Calculated properties

DFT (r2SCAN) gives NiRuSe4 [#14] a linear strain along a (%) per 1% increase in volume of 0.36, a per cent change in b-axis length for a unit-cell volume change of 1 per cent of 0.32 and a percentage change in lattice constant c for a volume change of 1% of 0.32.
DFT (r2SCAN) predicts that Mg3ZnO4 [Pmmm] (at 300 K) has a lattice thermal conductivity along the a axis within a single 100 nm grain of 13 W/m·K, a b-axis κ_ph within one 100 nm crystallite of 8.6 W/m·K and a lattice contribution to the thermal conductivity along c within one grain of size 100 nm of 7.8 W/m·K.
HSE06 + SOC gives CB electrons in BaSr3Bi4O12 [#1] a peak relaxation-time-normalized power factor at room temperature of 5.6 ×10¹⁰ W/(m K² s), a peak relaxation-time-normalized power factor at 600 K of 20 ×10¹⁰ W/(m K² s) and a peak relaxation-time-normalized power factor at 900 K of 38 ×10¹⁰ W/(m K² s).
r2SCAN+rVV10 predicts that LaCuSe2 [P21/c] (remark: without LO-TO splitting) has an ω_max(Γ) of 233 cm-1.
hybrid DFT (HSE06) gives Zn2O(SO4) [#12] an ε_∞ of 2.77, a refr. index of 1.66, a n_max − n_min of 0.061, a R (below E_g) of 0.062 and an electronic polarizability of 8.81 Å³ per formula unit.
DFT (r2SCAN) predicts that β-zirconium molybdate (at 300 K) has a cubic-to-harmonic force ratio in percent at classical thermal displacements of 14, a 4ph percentage of the scattering rate of heat-carrying modes of 22 and a tunnelling contribution as a percentage of thermal conductivity of 21.
r2SCAN + SOC gives trizinc diantimonide [#12] (remark: The undoped crystal's own electrons and holes change the coefficient by 10 μV/K or more up to 10²⁰ per cm³ at 300 K, up to 10²⁰ at 600 K and up to 10²⁰ at 900 K, and the second set's often at heavier doping and lower temperature too. Those values, of which some even have their sign reversed, hang on the overlap, and on giving electrons and holes the same relaxation time. r2SCAN can close a real gap. HSE06 gives these bands no gap) a thermopower S (undoped, best-conducting direction, 300 K) of -41 μV/K, a thermopower S (undoped, best-conducting direction, 600 K) of -43 μV/K, a thermopower S (undoped, best-conducting direction, 900 K) of -50 μV/K, an intrinsic S at room temperature along the principal axis with the second-largest σ of -22 μV/K, an intrinsic S at T = 600 K along the principal axis with the second-largest σ of -46 μV/K and an intrinsic S at T = 900 K along the principal axis with the second-largest σ of -52 μV/K.
r2SCAN+U and HSE06 gives PbFeO(BO3) [#62] a highest polar LO phonon frequency of 1310 cm-1.